Calculations on Ni<sub>2</sub>GeO<sub>4</sub> (space group Fd-3m) with DD-r2SCANH yield a magnetic moment of 0.57 μ_B/atom.
Calculations on Mg<sub>6</sub>MnAs<sub>2</sub> (space group P-62m) with DFT (PBEsol) yield a magnetic moment of 0.40 μ_B/atom.